When CaHgO2 in #166 (+3% uniaxial strain parallel to [11-20]) is calculated with DD-r2SCANH, the calculated electronic band gap is 4.78 eV.
When K3Sr3P2Sb in #189 is calculated with DFT-PBEsol, the second-order elastic constant C33 is 53.48 GPa, the second-order elastic constant C44 is 14.94 GPa and the VRH Poisson's ratio is 0.378.
When Ra2LaMoO6 in #225 (under biaxial strain of -1% in the (001) plane) is calculated with PET-MAD-S 1.6 (machine-learned potential), the volume is 16.2 Å³ per atom.
When RuNiCuAl3 in P4mm is calculated with rev-vdW-DF2, the volume is 12.9 Å³ per atom.
We ran DFT-PBEsol on CsAgHgSe2 in #119 and found that its minimum optical phonon frequency ω_min at the Γ point (imaginary modes negative) is 22.15 cm-1.
We ran r2SCAN-L on ScHf3Zr2 in #189 and found that its volume is 22.9 Å³ per atom.
We ran DFT-PBEsol on MgCdZn4Se2Te4 in C222 (remark: doubtful) and found that its static dielectric constant is 10.9.
When Al2BP3 in #156 is calculated with PET-OMat-S (machine-learned potential), the volume is 17.8 Å³ per atom.